- monoclinic hafnium oxide, silver atom occupying a hafnium lattice site (Ag_Hf), spin state with total moment 0 μB for defect charge -1 and 1 μB for defect charge -2: r2SCAN (remark: the host also self-traps holes; such barriers missed their lab check, and real ones can be far lower) classical barrier for hole capture at charge state -2 (configuration-coordinate diagram) 0.14 eV, Marcus barrier for hole capture in charge state -2 0.07 eV